Calculated properties

Compound & Case & Functional & Remark & Relative weight of the specified vibration in the band [%] \\
\hline
α-cristobalite SiO2(101) with 4.9 single silanols per nm² & band of the bend of OH bonded to Si (mixed with the Si-O stretch of OH bonded to Si; motion of the slab's own bonds; the 2nd highest in wavenumber of 3 such; one mode per cell) at the reacting site after the step Hf-O-H* + ZnEt2 → Hf-O-ZnEt* + C2H6 (earlier: HfCl4 binds at O-H and loses Cl as HCl, then H2O replaces the grafted group's Cl with OH, releasing HCl (three times)), 1.6 nm² cell & r2SCAN+rVV10 & the product may have lower forms & 55 \\